| Crystal | Symmetry | System | Functional | Remark | Result |
|---|---|---|---|---|---|
| L12 Ni3Sn | Pm-3m | - | r2SCAN | - | electronic DOS in a window of about ±0.4 eV centered on the Fermi energy 0.766 states/eV per atom |
| MgRhCoSi | F4̄3m, no. 216 | - | MACE-MPA-0 (machine-learned potential) | - | lowest zone-center optical phonon frequency (negative if imaginary) 201.5 cm^-1 |
| RbMgBiCl6 | P312 | - | HSE06 | - | calculated largest energy gap near the Fermi level 4.964 eV; calculated HOMO-LUMO gap 4.964 eV |
| TaRuCo₂ | I4/mmm, no. 139 | (100) slab, 7.4-Å-thick slab | r2SCAN | - | electronic DOS in a window of about ±0.2 eV centered on the Fermi energy 1.118 states/eV per atom |
| tungstyl chloride | - | S at the Cl position in a sheet, 25% S substitution | PBEsol | - | lattice parameter along the a axis 3.815 Å; lattice constant b 7.698 Å; thickness between the outermost atoms 4.588 Å; avg. dopant–NN distance 2.345 Å; relative change in area per atom -0.452 % |
| Sc2In2GaN5 | C2/m | (100) surface, 9.2 Å film | r2SCAN | - | work function 5.2 eV |
| BaRhCu₂ | R3m, no. 160 | - | r2SCAN | - | V/N 22 Å^3/atom |
| LaCoIrGe₂ | I4̄m2, no. 119 | (100) slab, 8.2-Å-thick slab | r²SCAN+rVV10 | - | work function 4.1 eV |
| ordered Mg₀.₂Cd₀.₈Se₀.₂Te₀.₈ | Cm, no. 8 | - | r2SCAN | - | calculated smallest valence-to-conduction band gap at the same k-point 1.368 eV |
| SrMgPd₂Ga | I4̄m2, no. 119 | (100) slab, 6.3-Å-thick slab | LDA | - | electronic DOS in a window of about ±0.2 eV centered on the Fermi energy 0.500 states/eV per atom |
| Cs₄RhO₄ | C2/m, no. 12 | (010) slab, 6.6-Å-thick slab | HISS | doubtful: it includes the strain energy of another functional's geometry | surface formation energy 0.3 J/m2 |
| PtPdCuSn | I4̄m2, no. 119 | Co at the Pt position, 1/8 substitution | r²SCAN+rVV10 | - | electronic DOS in a window of about ±0.4 eV centered on the Fermi energy 0.364 states/eV per atom |
| Mo₃Ru₂Ni | P6̄m2, no. 187 | (112̄0) slab, 4.1-Å-thick slab | LDA | doubtful: it includes the strain energy of another functional's geometry | surface formation energy 3.2 J/m2 |
| Hf₄VC₅ | I4/mmm, no. 139 | - | rev-vdW-DF2 | - | electronic DOS in a window of about ±0.2 eV centered on the Fermi energy 0.298 states/eV per atom |
| MoSi | P4/nmm, no. 129 | neutral Si-on-Mo antisite, 32-atom simulation cell | HSE06 | - | electronic DOS in a window of about ±0.4 eV centered on the Fermi energy 0.278 states/eV per atom |
| Zr₅Si₃N | P3̄1m, no. 162 | neutral missing Zr atom (17-fold site), relative to the pure elements, supercell of 54 atoms | GAM | doubtful: it includes the strain energy of another functional's geometry | formation energy E_f 6.1 eV |
| TaRuRhGe | I4̄m2, no. 119 | (100) slab, 8.0-Å-thick slab | r²SCAN+D3(BJ) | - | work function 4.6 eV |
| Ca₃Mg₂In₂ | Immm, no. 71 | (100) slab, 9.3-Å-thick slab | HSE06 | doubtful: it includes the strain energy of another functional's geometry | surface formation energy 0.6 J/m2 |
| Hf₄NbMoN₆ | Amm2, no. 38 | - | HSE06 | - | V/N 11 Å^3/atom |
| MgC₅P₂H₁₆O₉Cl₂ | P1̄, no. 2 | neutral missing O atom (site 1 of 9), relative to the pure elements, supercell of 70 atoms | r²SCAN+rVV10 | - | formation energy E_f 3.6 eV |
| FePt3 | P63/mmc | (10-10) surface, 9.5 Å film | r2SCAN | - | work function 5.3 eV |
| Ta₂ZnBr₅Cl | Cm, no. 8 | - | rev-vdW-DF2 | - | V/N 24 Å^3/atom |
| TiSnS₄ | P222₁, no. 17 | - | GW (G₀W₀@r²SCAN) | - | calculated largest energy gap near the Fermi level 2.815 eV; calculated HOMO-LUMO gap 2.815 eV |
| CuAl2-type dichromium boride | - | Ga at the B position, 1/8 substitution | HSE06 | doubtful: it includes the strain energy of another functional's geometry | ΔE_sub 3.8 eV |